Simulation summary

[r2SCAN on r2SCAN+rVV10 geometries] clean (111) surface of copper, O atom (bonded to Mo, and to 2 Cu of the surface) of intact adsorbed MoO2Cl2, adsorbate coverage of 1.14 per nm² (remark: partly dissociated, with a bond stretched by over 18%; at best metastable, as a reacted form is lower): Bader charge of O (ground state) = -0.95 e, Bader charge of O (with the core hole, counting its charge) = -0.69 e, adsorbate's gain of Bader electrons with the core hole (which overstates the charge transfer) = 0.84
[ωB97X-D3(BJ)] gas-phase protolysis Si(CH3)3(N(CH3)2) + HCl → SiCl(CH3)3 + HN(CH3)2: activation entropy at 298 K and 1 bar (from separated reactants, singlet path) = -167.0 J/(mol K), zero-point contribution to the activation enthalpy (from separated reactants, singlet path) = 24.2 kJ/mol
[transition-state theory on r2SCAN+rVV10] β-Si3N4(0001) with 6.0 NH2 and 6.0 NH per nm², reaction N-H* + AlMe2(OiPr) → N-AlMe2* + iPrOH (first ligand exchange), 1.50 nm² cell (remark: this method missed its lab check on barriers; the products lie above the transition state): log10 of the rate constant of crossing the barrier in s⁻¹ (from the adsorbed state, 100 °C) = -1.1, log10 of the rate constant of crossing the barrier in s⁻¹ (from the adsorbed state, 200 °C) = 1.8, log10 of the rate constant of crossing the barrier in s⁻¹ (from the adsorbed state, 300 °C) = 3.7, log10 of the rate constant of crossing the barrier in s⁻¹ (from the adsorbed state, 400 °C) = 5.1
[scalar-relativistic PBE0] an isolated pair of neutral Ga and As atoms, lowest electronic state found, classical scattering by the repulsive part of the potential, by centre-of-mass energy (remark: not checked against measurements): momentum-transfer cross section (at 100 eV) = 3.69 Å², momentum-transfer cross section (at 300 eV) = 2.34 Å², momentum-transfer cross section (at 1000 eV) = 1.32 Å², momentum-transfer cross section (at 3000 eV) = 0.678 Å²
[r2SCAN] amorphous In-Ga-O with In:Ga = 1:2, O atom (bonded to 3 Ga; 3.77 Å from the defect) at interstitial H (charge -1; as H on metal; nearest metals In at 1.9 Å, In at 1.9 Å, Ga at 2.7 Å, Ga at 2.8 Å and Ga at 3.3 Å) (remark: such values missed their lab check; a learned potential made the glass; usually not the lowest form at this charge): quadrupole coupling C_Q of ¹⁷O = 4.78 MHz, field-gradient asymmetry η = 0.35
[PBEsol ΔSCF on r2SCAN+rVV10 geometries] clean (0001) surface of ruthenium, C atom (bonded to 2 O and C) of intact adsorbed EtCOOH, adsorbate coverage of 0.99 per nm² (remark: not checked against measurements): core-level C 1s binding-energy shift (relative to C bonded to 2 O and C in gaseous EtCOOH, after adding the adsorbate-free surface's work function) = -2.26 eV
[r2SCAN] Ta₂OsB₂ [P4/mnc], geometry optimized at the r²SCAN level: ballistic conductance per area (across the (001) plane) = 0.430 ×10¹⁵ S/m², ballistic conductance per area (across the (100) plane) = 0.415 ×10¹⁵ S/m², ballistic conductance per area (across the (110) plane) = 0.407 ×10¹⁵ S/m², ballistic conductance per area (across the (101) plane) = 0.430 ×10¹⁵ S/m², ballistic conductance per area (across the (111) plane) = 0.427 ×10¹⁵ S/m²
[ωB97X-D3(BJ)] gaseous MnO(OH), name: hydroxooxomanganese: shortest Mn-O distance (center to ligand) = 1.764 Å, longest Mn-O distance (center to ligand) = 1.813 Å, O-Mn-O angle = 178 degrees
[r2SCAN-D4/SMD//B3LYP-D4] SiH₃-H + HO₂⁻ reaction (Si–H oxidation in water), stepwise oxidative pathway, 1 M etchant, 3 added explicit waters (remark: this method missed its lab check; the change with temperature is unreliable): log10 of the Eyring rate per bond in s⁻¹ (80 °C, 1 mol/L of etchant) = 6.3
[r2SCAN] layered hexagonal phase of GaN with a lutetium cation fraction of 33.3%, constrained to stay flat, fully relaxed, single Ga₃₂Lu₁₆N₄₈ SQS (remark: not checked against measurements): lattice constant a = 3.510 Å, lattice constant c = 4.714 Å
[PBEsol] Cu_4/InP(110) (clean surface), unreacted with the surface (remark: the same calculation in r2SCAN+rVV10 missed its lab check; an atom lies within the surface; rests on an intact structure that is metastable against reacting with the surface): energy of the heaped or upright form less the flat-lying form = -0.47 eV
[r2SCAN] θ-TaN, Pt_Ta (remark: not checked against measurements): lowest principal value of the elastic dipole (positive if it expands the crystal) = 1.2 eV, middle principal value of the elastic dipole (positive if it expands the crystal) = 6.3 eV, highest principal value of the elastic dipole (positive if it expands the crystal) = 6.3 eV
[r2SCAN] amorphous Ga-Zn-O with Ga:Zn = 1:5, O atom (bonded to 1 Ga and 2 Zn; 3.64 Å from the defect) at an O vacancy holding one H (charge -1; as H on metal; the missing O was bonded to 2 Ga and 1 Zn; nearest metals Ga at 1.7 Å, Zn at 1.8 Å, Ga at 2.5 Å, Zn at 3.1 Å and Zn at 3.3 Å) (remark: such values missed their lab check; a learned potential made the glass; metals trap two of the electrons, and in HSE06 such forms are almost never as stable as charge +1): quadrupole coupling C_Q of ¹⁷O = 4.58 MHz, field-gradient asymmetry η = 0.89
[rev-vdW-DF2] an adlayer of SiF on Si-terminated HfSi(210) (axes b < c < a), 1.07 nm² cell (remark: not checked against measurements; lies above a mixture of thinner and denser layers in rev-vdW-DF2): mean formation energy per adsorbate (1.9 per nm², against HF(g), SiH4(g) and H2(g)) = -1.44 eV, mean formation energy per adsorbate (5.6 per nm², against HF(g), SiH4(g) and H2(g)) = -1.46 eV
[PBEsol] rock-salt MgO supercell with 2 of its 16 Mg atoms replaced by Be, lowest arrangement found, stress-free, space group Cc, pseudocubic axes a ≤ b ≤ c (remark: not checked against measurements): lattice constant a = 4.174 Å, lattice constant b = 4.186 Å, lattice constant c = 4.214 Å, volume per formula unit = 18.41 Å³, largest deviation of a cell angle from 90° = 0.5 degrees
[r2SCAN-D4/SMD//B3LYP-D4] aqueous cleavage of the Si-O bond of Si(OSi(OH)3)2F-OSi(OH)3 (a cluster model of SiO2) by F⁻, 3 added explicit waters, c(etchant) = 1 mol/L, along the associative path (remark: this method missed its lab check): Gibbs energy barrier at 25 °C (largest rise from the reactants or any minimum reached first) = 73.1 kJ/mol, log10 of the Eyring rate per bond in s⁻¹ (25 °C, 1 mol/L of etchant) = 0.0
[transition-state theory on optB88-vdW//r2SCAN+rVV10] bare TiSi₂(001) in the C54 phase, MoO2Cl2 adsorbed on a full inhibitor layer of (dimethylamino)trimethylsilane (bound by SiMe3(NMe2) → SiC3H9* + C2H6N*; 1.3 per nm²), less one molecule per cell,, supercell area of 1.57 nm² (remark: not checked against measurements; its electronic state is in doubt; the slab has a lower form; with estimated vibrations): Arrhenius activation energy of molecular desorption (400 °C) = 5.02 eV, log10 of the rate constant of molecular desorption in s⁻¹ (250 °C) = -30.5, log10 of the rate constant of molecular desorption in s⁻¹ (400 °C) = -19.7, log10 of the rate constant of molecular desorption in s⁻¹ (550 °C) = -12.9
[BEEF-vdW on rescaled rev-vdW-DF2 geometries] subsurface H interstitial at the Si-terminated (112) surface of tetragonal WSi₂, weakest-bound H at 9.7 atoms/nm² (8/cell), most stable subsurface site at depth ≤ 2.15 Å, others still adsorbed (remark: the same calculation in rev-vdW-DF2 missed its lab check on pure metals): energy relative to H on the surface = 1.23 eV
[r2SCAN + spin-orbit coupling + Boltzmann transport with a constant mean free path] NaAuSn [Pnma], geometry optimized at the r²SCAN level, axis convention b < a < c (remark: the same calculation in r2SCAN missed its lab check): apparent carrier density from the size of the mean Hall coefficient at 295 K = 2.56 ×10²² cm⁻³, Hall mobility at 295 K per nm of mean free path = 0.946 cm²/(V s)
[DD-r2SCAN] HfZrO4 [Pc], Cu on Hf's site, net spin 4 μB at charge +1 and 3 μB at charge 0 (remark: one charge is never the lowest (negative U); the same atoms are lower as another defect; the spin is unsure): mass-weighted displacement ΔQ between the charge states (+1/0) = 2.91 amu^½ Å, largest displacement of an atom between the charge states (+1/0) = 0.15 Å
[r2SCAN+rVV10 on r2SCAN geometries] bare W(110) slab, one impact of a neutral 50 eV Ar atom, normal impact on a slab at 0 K, aimed 0.1 Å away from the topmost W, with a top W atom 0.10 Å off the incident axis and another W, 2.1 Å deep, 1.48 Å off it, taken when the force acting on the projectile is strongest (remark: not checked against measurements; one trajectory, not a mean): potential energy (relative to the slab at rest and the projectile far away) = 41.75 eV
[transition-state theory on rev-vdW-DF2//r2SCAN+rVV10] bare (100)-oriented Si surface reconstructed into a p(2×2) pattern of tilted dimers, reaction SiH3Me → SiH2Me* + H* (SiH3Me = methylsilane), surface cell area 1.18 nm², p = 10 Pa (remark: this method missed its lab check on sticking probabilities; a lower path may exist): Arrhenius activation energy of the reaction from the adsorbed state (250 °C) = 0.34 eV, log10 of the rate constant of the reaction from the adsorbed state in s⁻¹ (250 °C) = 9.0, log10 of the reverse rate constant in s⁻¹ (250 °C) = -5.8, log10 of the reaction probability per collision (250 °C) = -2.2
[LAK with a full core hole on r2SCAN geometries] low-density non-crystalline InGaZnO₄ (mass density 4.75 g/cm³), O atom (neighbours Zn at 1.85 Å (which has 3 O), Zn at 1.91 Å (4 O), In at 2.08 Å (6 O)), undefected host, quenched structure no. 2, broadening width 1 eV, energies corrected to reproduce the experimental peak in ZnO (remark: such values missed their lab check; a learned potential made the glass): onset of the O K-edge absorption (where the cross-section reaches 0.25 Mb) = 531.15 eV, centroid of the O K-edge absorption (over 528 to 548 eV) = 538.33 eV, peak energy of the O K-edge absorption (1st of 2 peaks) = 533.9 eV, peak energy of the O K-edge absorption (2nd of 2 peaks) = 540.1 eV
[r2SCAN-D4/SMD//B3LYP-D4] Zr–N bond-breaking step in wet etching of surface-oxidized zirconium nitride by aqueous H₂O₂ (Zr(OH)₃-NHZr(OH)₃ cluster, no O–O scission), with 3 extra explicit water molecules and 1 M etchant, route where the new group first attaches to the metal (remark: this method missed its lab check; the metal has fewer neighbors than in many solids, so may react far more easily than its film; the metal may hold too few waters; ωB97M-V's barriers on metals are below measured ones; forms with a further bridge, which can be much lower, were left out): Gibbs energy barrier at 25 °C (largest rise from the reactants or any minimum reached first) = 47.4 kJ/mol, log10 of the Eyring rate per bond in s⁻¹ (25 °C, 1 mol/L of etchant) = 4.5